Simulation summary

We ran r2SCAN, for the best-conducting or the mean polarisation on La4GeAsTe2 in R-3m (remark: above a zero of ε1 at 0.79 eV that is too damped to count) and found that its energy of the first plasmon for the polarisation of highest conductivity or averaged over polarisations is 10.39 eV.
When the (110) surface of sodalite-type Sr4Al6O12Se is calculated with r2SCAN+rVV10, the γ_surf is 1.42 J/m².
When NaSb3O4Br2 in Amm2 is calculated with r2SCAN's bands fitted to HSE06's (with spin-orbit coupling), the HSE06+SOC band gap of the bands used is 2.34 eV.
When tungsten tetraboride in P63/mmc is calculated with r2SCAN meta-GGA, the ρ_calc is 9.13 g/cc, the E_compound − E_competing phases is 8 meV atom⁻¹, the E_coh is 6.79 eV/atom and the total density of states (TDOS) at EF is 0.09 per eV per atom.
We ran r2SCAN meta-GGA on Cd3Te2S in P3m1 and found that its phonon thermal conductivity κph in the direction where it is highest, from the Boltzmann equation with r2SCAN at 300 K is 3.65 W/(m K).
When kesterite-type copper zinc tin selenide (temperature: 300) is calculated with r2SCAN meta-GGA, the 4-phonon to total scattering rate ratio for heat-carrying modes (phonon BTE, r2SCAN, 300 K) is 16.4 % and the Λ50 at 300 K (phonon BTE, r2SCAN) is 224.2 nm.
When the (0001) surface of Ba4TiSn3Si12O36 in P312 is calculated with r2SCAN meta-GGA, the ionisation energy is 3.41 eV.
When TiV5C6 in C2/m is calculated with r2SCAN meta-GGA, the K0 is 311 GPa.
We ran Boltzmann equation in r2SCAN+U, with Cu's mass set to 16 on rhombohedral copper(I) ferrite (temperature: 300, mass of: Cu, mass: 16.0) (remark: without scattering by spins) and found that its b-axis κL at 300 K (r2SCAN+U, phonon BTE, one element's mass altered) is 21.81 W/(m K) and its c-axis lattice thermal conductivity at 300 K from the Boltzmann transport equation in r2SCAN+U with the atomic mass of one element modified is 28.84 W/(m K).
We ran r2SCAN0 on potassium hexafluoroyttrate in P21/c and found that its static k value is 9.5.
When BaCdAsF in P4/nmm is calculated with r2SCAN+rVV10, the maximum M2 (longitudinal acoustic mode) is 21.37 10⁻¹⁵ s³/kg, the pressure derivative of the average refractive index (dn/dP) is -0.77 10⁻³ per GPa and the maximum stress-optic coefficient is 23.36 per TPa.
We ran r2SCAN+rVV10 on Ba6BiP3 in P21/m and found that its atomic volume is 40.1 A^3/atom.